{"compound": "C_i near the SiO2/4H-SiC(1-100) interface", "system": "1.1 Å into the amorphous SiO2 from interface 1, bonded to 1 C + 1 O at charge +2, bonded to 1 O + 2 Si at charge -2", "method": "TASK", "remark": "one site in one model; includes a wider rearrangement of the stack; the defect moves or rebonds away from this site; the same calculation in HSE06 missed its lab check", "transition level above valence band of 4H-SiC (+2/+1) [eV]": 0.74}